Calculated properties

- ferroelectric sodium nitrite: revPBE+D3 elastic constant C33 62.7 GPa, elastic constant C44 13.4 GPa, elastic constant C66 8.6 GPa
- Ti₂InC MAX phase: PBE+D3 elastic constant C33 270 GPa, elastic constant C44 96.6 GPa, elastic constant C66 117 GPa
- olivine-type beryllium aluminate: vdW-DF-cx elastic constant C33 494 GPa, elastic constant C44 138 GPa, elastic constant C66 140 GPa
- titanium silicon carbide MAX phase: optB86b-vdW elastic constant C33 360 GPa, elastic constant C44 156 GPa, elastic constant C66 141 GPa